First-principles data

| compound | space group | system | functional | remark | result |
|---|---|---|---|---|---|
| rhombohedral BaZrO3 | R-3c | O vacancy (V_O) | r²SCAN with HSE06 band edges | further charges may be stable | free-to-bound emission linewidth at room temperature (hole capture in charge state +1) 0.58 eV |
| pretulite (ScPO4) | - | Hf-for-Sc substitution (Hf_Sc) | r²SCAN with HSE06 band edges | further charges may be stable | free-to-bound emission linewidth at room temperature (hole capture in charge state 0) 0.67 eV |
| orthorhombic Hg2GeO4 | Fddd | native Hg interstitial (Hg_i) | r²SCAN+rVV10 with HSE06 band edges | further charges may be stable | free-to-bound emission linewidth at room temperature (hole capture in charge state 0) 0.42 eV |
| Ag2ZnSnS4 | I-4 | Sn on Zn's site | r²SCAN with HSE06 band edges | further charges may be stable | free-to-bound emission linewidth at room temperature (hole capture in charge state +1) 0.39 eV |
| defect chalcopyrite CdAl2Te4 | I-4 | Si-for-Al substitution (Si_Al), site 2b at 0 0 0.5 | r²SCAN+rVV10 with HSE06 band edges | - | free-to-bound emission linewidth at room temperature (hole capture in charge state 0) 0.30 eV |
| tetragonal KNaLaNbO5 | P4/nmm | N-for-O substitution (N_O), site 2c at 0.25 0.25 0.97 | r²SCAN with HSE06 band edges | - | free-to-bound emission linewidth at room temperature (electron capture in charge state 0) 0.70 eV |
| monoclinic SrGa2O4 | P21 | Ga vacancy (V_Ga), site 2a at 0.29 0.33 0.81 | r²SCAN with HSE06 band edges | - | free-to-bound emission linewidth at room temperature (electron capture in charge state 0) 0.68 eV |
| alpha-Al2O3 | R-3c | Cr-for-Al substitution (Cr_Al) | HSE06 | further charges may be stable | free-to-bound emission linewidth at room temperature (hole capture in charge state -1) 0.87 eV |